{"compound": "LiRhSe2", "space_group": "R3m", "method": "GGA-PBEsol", "mean electron mass [electron masses]": 0.48}
{"compound": "LaYLuF3Br6", "space_group": "Cm", "method": "r2SCAN+D3(BJ)-ATM", "mean electron mass [electron masses]": 1.01}
{"compound": "Cd2Hg2ZnS5", "space_group": "R3m", "method": "r²SCAN", "mean electron mass [electron masses]": 0.09}
{"compound": "magnesium zinc oxide Mg2Zn3O5", "space_group": "Imm2", "method": "HSE", "mean electron mass [electron masses]": 0.30}
{"compound": "Pb3ZnSTe3", "space_group": "Amm2", "method": "r²SCAN", "mean electron mass [electron masses]": 0.24}
{"compound": "Na2BiOF5", "space_group": "I4mm", "method": "r²SCAN", "mean electron mass [electron masses]": 0.83}
{"compound": "barium magnesium sulfide BaMg2S3", "space_group": "Immm", "method": "r²SCAN", "mean electron mass [electron masses]": 0.44}
{"compound": "SnGe2SiO8", "space_group": "C2/m", "method": "r²SCAN", "mean electron mass [electron masses]": 0.29}